First-principles data

BaGa4O7 (space group P63/m) / r2SCAN / mean linear expansion coefficient α at 100 K: 2.5 ppm/K / mean linear expansion coefficient α at 200 K: 4.8 ppm/K / mean linear expansion coefficient α at room temperature: 6.2 ppm/K / mean linear expansion coefficient α at 400 K: 7.0 ppm/K / mean linear expansion coefficient α at 500 K: 7.4 ppm/K / mean linear expansion coefficient α at 700 K: 7.8 ppm/K